* tetragonal Zr₂Ni₂Au (P4/mbm): EAM (force field) (remark: doubtful: it relaxed to a cell whose proportions differ from the given one's by over 8%; without LO-TO splitting) highest phonon wavenumber at q = 0 (without LO–TO splitting) 275 1/cm
* rhombohedral Mn₂Fe₂Co (R3m): r2SCAN (remark: without LO-TO splitting) highest phonon wavenumber at q = 0 (without LO–TO splitting) 293 1/cm
* Ag2HfCl6 (P-31m): SevenNet-l3i5+D3(BJ) (machine-learned potential) (remark: without LO-TO splitting) highest phonon wavenumber at q = 0 (without LO–TO splitting) 310 1/cm
* Co2Ni2Cu3 (R-3m): EAM (force field) (remark: without LO-TO splitting) highest phonon wavenumber at q = 0 (without LO–TO splitting) 308 1/cm
* YScPd2Ga2 (P-3m1): PET-OMAD-S (machine-learned potential) (remark: without LO-TO splitting) highest phonon wavenumber at q = 0 (without LO–TO splitting) 228 1/cm
* orthorhombic TiV₂Si₆ (C222): PBEsol (remark: without LO-TO splitting) highest phonon wavenumber at q = 0 (without LO–TO splitting) 426 1/cm
* monoclinic TiAg₂Cu₃Al₄ (Cm): PET-OMat-S (machine-learned potential) (remark: without LO-TO splitting) highest phonon wavenumber at q = 0 (without LO–TO splitting) 352 1/cm
* Ti2VSi3 (Amm2): PET-OMat-S (machine-learned potential) (remark: without LO-TO splitting) highest phonon wavenumber at q = 0 (without LO–TO splitting) 392 1/cm
* cubic Co₂ZnSi (Fm3̄m): MACE-MPA-0 (machine-learned potential) (remark: without LO-TO splitting) highest phonon wavenumber at q = 0 (without LO–TO splitting) 263 1/cm
* trigonal BaLaPd₂Ga₂ (P3̄m1): PBEsol (remark: without LO-TO splitting) highest phonon wavenumber at q = 0 (without LO–TO splitting) 175 1/cm
* NbV2C (Cmcm): PET-OMAD-S (machine-learned potential) (remark: without LO-TO splitting) highest phonon wavenumber at q = 0 (without LO–TO splitting) 549 1/cm
* MgSnZn2O4 (Cm): PBEsol (remark: without LO-TO splitting) highest phonon wavenumber at q = 0 (without LO–TO splitting) 561 1/cm